DFT-r2SCAN gives tetragonal Gd2InGe2 (#127) a ρ_calc of 8.18 g/cc, a formation energy with respect to competing phases of -13 meV/atom, a cohesive energy of the solid of 4.42 eV atom⁻¹ and a density of states at the Fermi level of 0.50 per eV per atom.